Calculated properties

Within HSE06, the Bi_Si-Si_i complex in silicon (energetically preferred configuration in each charge state) is found to have a (0/-1) charge transition level above the VBM at -1.5% hydrostatic volume change of 0.861 eV, a (0/-1) charge transition level above the VBM at +1.5% hydrostatic volume change of 0.901 eV, an ε(0/-1) − E_VBM at -2% (001) biaxial strain, lowest-energy orientation of 0.656 eV, an ε(0/-1) − E_VBM at +2% (001) biaxial strain, lowest-energy orientation of 0.684 eV, a defect level E(0/-1) − Ev in the most stable orientation, uniaxially stressed along [110] to -1% strain of 0.775 eV and a defect level E(0/-1) − Ev in the most stable orientation, uniaxially stressed along [110] to +1% strain of 0.845 eV.
Within optB88-vdW//rev-vdW-DF2, the reaction AlCpI* → Al(Cp)* + I* on Al-terminated Ni2Al3(10-11) (remark: the same calculation in rev-vdW-DF2 missed its lab check) is found to have a reaction barrier measured from the adsorbed reactant of 0.11 eV.
Ag on Ti's site in TiTaN2 (I41/amd) (an ordered alloy) was studied in PBEsol on r²SCAN geometries (remark: not checked against measurements), where its dissolution energy of Ag with elemental bulk Ag and Ti as reference states equals 5.94 eV.
A surface Hf atom (bonded to 6 O, and to C of the adsorbate; 1.2 Å below the adsorbate-free surface's top heavy atom) beside intact adsorbed CO on clean m-HfO2(001) (adsorption density 0.95 nm⁻²) was studied in PBEsol ΔSCF on r²SCAN+rVV10 geometries (remark: its lab check passed, but had no case like this; the surface is metastable, as it has a lower form; a bond of the surface opens; less sure for a transition metal in a compound), where its binding energy offset of the hafnium 4f7/2 photoemission peak from the substrate's own peak equals -0.23 eV.